First-principles data

SCAN+rVV10 gives SiSn in Imm2 (remark: doubtful: the gap is so narrow that the bands may be crossed or inverted) a computed minimum vertical band gap of 0.352 eV.